Simulation summary

| compound | space group | system | theory | remark | net moment [μB per atom] | measured |
|---|---|---|---|---|---|---|
| PtNiCo2 | P4mm, No. 99 | - | PBEsol | - | 1.13 | - |
| Na2MnCl4 | Pbam, No. 55 | ferromagnetic (010) sheets with alternating magnetization | PBE0 | - | 0.00 | - |
| Mn3Ni3SbP2 | P-6, No. 174 | using the Mn3Ni3AsP2 cell parameters | r2SCAN | - | 0.99 | - |
| manganese(II) selenide | R-3m, No. 166 | - | SCAN | - | 0.00 | - |
| VWS2Se2 | P-6m2 | - | PBE+D3(BJ) | - | 0.14 | - |
| Cs2Ti4Cr2O13 | C2/m | - | r2SCAN | - | 0.19 | - |
| MgMn | Pm-3m, No. 221 | using the LiMg cell parameters | AM05 | - | 1.93 | - |
| FeB-type MnB | Pnma | spins alternating (010) planes | r2SCAN | - | 0.00 | MnB (Pnma): saturation moment per atom 0.96 μB |
| MnTe | Cmcm | -2.4% uniaxial strain along [010] | rev-vdW-DF2 | - | 0.00 | - |
| MnFePd6 | P4/mmm, No. 123 | - | LDA | - | 1.07 | - |
| Na3LiV8O16 | Pm, No. 6 | - | PBE+U | - | 0.43 | - |
| manganese silicon nitride | Pna2_1, No. 33 | ferromagnetic (001) sheets with alternating magnetization | PBEsol | - | 0.00 | - |
| K5Co2FeO6 | I-42d, No. 122 | - | r2SCAN | - | 0.07 | - |
| CuCo2MnGe2 | P-3m1, No. 164 | strained +6.75% in shear between [1-100] and [0001] | PBEsol | - | 0.59 | - |
| Sr2RhO2S2 | Imm2, No. 44 | +0.75% uniaxial deformation along [001] | PBE | - | 0.12 | - |
| orthorhombic chromium orthovanadate | - | under biaxial strain of +2.4% in the (010) plane, other dimensions fixed | PBEsol | not the ground state | 0.50 | - |
| CaLaRu2O6 | Fm-3m, No. 225 | using the BaLaRu2O6 cell parameters | PBE | - | 0.34 | - |
| Ba3TaTi2O9 | P4/mmm, No. 123 | - | revPBE | - | 0.03 | - |
| Mn2AsBr | P3m1, No. 156 | - | HSE06 | - | 0.00 | - |
| HfVS4 | - | sheet, +0.8% uniaxial strain in its plane, at right angles to a shortest lattice vector | PBE | - | 0.17 | - |
| Ba2HfMnO6 | P4/mmm, No. 123 | - | r²SCAN+rVV10 | not the ground state | 0.30 | - |
| Ta4OsFe2Ir | R-3m, No. 166 | -3.6% uniaxial deformation along [0001] | PBEsol | - | 0.44 | - |
| Co3Ir | Pmm2, No. 25 | under biaxial strain of +1% in the (001) plane | PBE | - | 1.31 | - |
| Co2RuSi | Fm-3m, No. 225 | using the Co2FeSi cell parameters | PBE | - | 0.92 | - |
| Fe5Co2PtNi2 | P4/mmm, No. 123 | - | PBE | - | 1.89 | - |
| B2 MnRh | - | under biaxial strain of +2% in the (001) plane | r2SCAN | - | 2.11 | - |
| copper chromium disulfide | R-3m, No. 166 | -3% uniaxial deformation along [0001] | PBE | - | 0.00 | - |
| Ba2CoMoO6 | Fm-3m, No. 225 | - | WC | - | 0.30 | - |
| chromium diselenide | - | two-dimensional crystal, +1% in-plane uniaxial strain perpendicular to the shortest lattice vector | LDA (VWN) | - | 0.71 | - |
| CoPd | R-3m, No. 166 | +2% strain along [0001], no Poisson relaxation | PBE | - | 1.09 | unstrained CoPd (Fm-3m): saturation moment per atom 1.16 μB (extrapolated to 0 K and infinite field, magnetic induction) |
| CoCuRh4O8 | F-43m, No. 216 | -1.5% uniaxial deformation along [001] | PBEsol | - | 0.25 | - |
| Hf2TiVO8 | P2 | - | PBEsol | - | 0.08 | - |